Computed values

HSE12 predicts that the (010) surface plane of Y2IrSi (Amm2) (film thickness 8.3 Å) has a density of states within about 0.2 eV of the Fermi level of 0.432 states/eV per atom.
DFT-r2SCAN predicts that the (001) surface plane of V3Mo (Cmcm) (film thickness 8.6 Å) has a surface energy of 2.7 J/m2.
DFT-HSE06 gives a P substitutional on Se (P_Se) in BaAl2Se2Te2 (Cccm) (substituted fraction x = 1/8) a calculated widest gap near the Fermi level of 1.370 eV, a calculated gap between filled and empty levels of 0.918 eV, a net spin moment of the cell of 1 μB and a largest spin moment on one atom of 0.318 μB.
RS-DDH predicts that a Se substitutional on Br (Se_Br) (2-fold site) in TlPbBr3 (Cmcm) (substituted fraction x = 1/18) has a calculated gap between filled and empty levels of 1.998 eV, a net spin moment of the cell of 1 μB and a largest spin moment on one atom of 0.544 μB.
DFT-PBEsol predicts that a neutral Si vacancy (V_Si) (site 4 of 6) in SnGe9Si6 (R3m) (relative to the pure elements, supercell of 48 atoms) (remark: doubtful: a label or description may not fit the structure that was computed) has a formation energy of 0.9 eV.
DFT-r2SCAN predicts that a P substitutional on As (P_As) (site 2 of 2) in a sheet of As2S2Se (substituted fraction x = 1/8) (remark: doubtful) has an electron affinity of 3.6 eV.
DFT-r2SCAN gives the (010) surface plane of CaMg2S3 (Immm) (film thickness 13.5 Å) an ionization potential of 5.4 eV.
optB88-vdW gives a Nb substitutional on Zr (Nb_Zr) in CaY2ZrP4 (P2/m) (substituted fraction x = 1/4) (remark: doubtful: it includes the strain energy of another functional's geometry) a substitution energy of 1.7 eV.
MEAM (force field) predicts that the (10-10) surface plane of CaMg3 (P63/mmc) (film thickness 11.7 Å) has a surface energy of 0.6 J/m2.
PET-MAD-S 1.6 (machine-learned potential) gives TaNbAs2 (Pc) a volume of 17 Å³/atom.
SevenNet-0 (machine-learned potential) gives a neutral Te vacancy (V_Te) (site 3 of 4) in Ba2GeTe5 (Cm) (relative to the pure elements, supercell of 32 atoms) a formation energy of 0.3 eV.
HSE06+D3 predicts that ZrTeSe4 (P2/m) has a mean spacing of the layers of 6.261 Å.
DD-RSH-CAM predicts that a Bi substitutional on Ti (Bi_Ti) in TiC2O6 (P21/c) (substituted fraction x = 1/4) (remark: doubtful) has a calculated widest gap near the Fermi level of 2.427 eV.
PET-OMat-S (machine-learned potential) gives VRhNiZn (P4mm) a lowest optical phonon at the zone centre (negative if imaginary) of 124.7 cm⁻¹.
DFT-HSE06 predicts that a Pb substitutional on Sc (Pb_Sc) in Sc6TeO12 (R-3) (substituted fraction x = 1/12) has a substitution energy of 8.7 eV.
MACE-MPA-0 (machine-learned potential) gives a Fe substitutional on Ge (Fe_Ge) (site 1 of 2) in GeS2 (germanium disulfide) (Fdd2) (substituted fraction x = 1/12) a substitution energy of 1.1 eV.
optB88-vdW gives the (100) surface plane of WTi3Mo2C6 (C2/m) (film thickness 13.7 Å) (remark: doubtful: it includes the strain energy of another functional's geometry) a surface energy of 3.2 J/m2.
rev-vdW-DF2 gives a 2D sheet of GaAlSe3 (C2/m) (N = 2 layers) a hole mass (harmonic mean over directions) of 2.164 m_e.
DFT-PBEsol predicts that Ag2Cu3In (Cm) has a density of states within about 0.2 eV of the Fermi level of 0.307 states/eV per atom.
DFT-HSE06 gives the (101) surface plane of TaMo3 (P4/nmm) (film thickness 9.2 Å) a density of states within about 0.2 eV of the Fermi level of 0.600 states/eV per atom.
DFT-PBEsol gives the (010) surface plane of Ir2S3 (iridium(III) sulfide) (Pbcn) (film thickness 9.0 Å) a work function of 5.3 eV.
r2SCAN+SOC gives the (010) surface of Ba2HgAsSb (P21/m) (9.4 Å film) a calculated band gap of 1.0 eV.
r2SCAN+D3(BJ) predicts that a 2D sheet of HfPt2Se3Te3 (Cm) (N = 2 layers) has a calculated smallest direct gap of 0.566 eV.
DFT-PBEsol gives a La substitutional on Y (La_Y) (site 2 of 4) in Ba3Y4O9 (R3) (substituted fraction x = 1/8) a lattice constant a of 6.084 Å, a lattice constant c of 25.44 Å, a mean distance from the doped site to its 6 nearest neighbours of 2.427 Å and a change in volume per atom of 1.799 %.
DFT (LDA) gives the (11-20) surface plane of Ir3Si2 (P-3m1) (film thickness 6.0 Å) a work function of 5.2 eV.
HSE06@PBE predicts that the (11-20) surface plane of MgS2 (R-3m) (film thickness 7.9 Å) has an ionization potential of 5.9 eV.
DFT-PBEsol gives Ni2SnAs (Pmmn) (remark: without LO-TO splitting) a highest zone-center phonon of 298 cm-1.
DFT-HSE06 gives YSc2InN4 (P2/m) a formation energy of -1.4 eV/atom.
PET-MAD-S 1.6+D3(BJ) (machine-learned potential) gives Cs2NH5 (Cm) (remark: without LO-TO splitting) a highest zone-center phonon of 3369 cm-1.
DFT-r2SCAN gives a neutral Ru-on-Te antisite in RuSeTe (P213) (24-atom cell) a mean outward shift of the defect site's first shell of neighbours of -0.134 Å and a largest shift of a host atom of 0.141 Å.
DFT-r2SCAN gives a neutral Al vacancy in MgZr2Al (P4/mmm) (36-atom cell) a mean outward shift of the defect site's first shell of neighbours of -0.035 Å and a largest shift of a host atom of 0.114 Å.
DFT-r2SCAN predicts that FeCo4Ni8 (C2/m) has a volume of 11 Å³/atom.